First-principles data

r2SCAN gives ThZr2W3Re3 (P-3m1) a formation energy from the elements of -0.14 eV/atom.

HSE06, with the vacuum from r²SCAN+rVV10 gives the (100) surface of defect chalcopyrite CdAl2Te4 (I-4) an ionization potential from the HSE06 hybrid functional of 6.39 eV and a depth of the HSE06 conduction band edge below the vacuum level at the most stable surface of 3.92 eV.

r2SCAN gives Rb2Ti2O5 (rubidium dititanate) (C2/m) an atomic volume of 16.6 Å^3/atom.

HSE (25% exact exchange in Si, 33% in Ge) gives Ga-doped SiGe (25% Ge, [Ga] = 10^19.5 cm⁻³) grown at 600 °C an acceptor ionization energy E_A of 0.0410 eV.

RPBE gives a (001)-oriented NdNiRuP2 surface (P4/nmm) a RPBE ΔE_ads(*C) of 2.39 eV, a RPBE ΔE_ads(*O) of -1.45 eV and a difference in energy of adsorption (C minus O) at the GGA-RPBE level of 3.83 eV.

r2SCAN gives InPaO4 (P4/mmm) a density ρ of 9.14 g/cm3 and a cohesive energy per atom of 6.29 eV/atom.

r2SCAN predicts that a (11-20)-oriented LaPd2In surface (P6_3/mmc) has an E_vac − E_F of 3.49 eV.

PBEsol predicts that Ga2SiO5 (P-1) has an atomic volume of 10.1 Å^3/atom.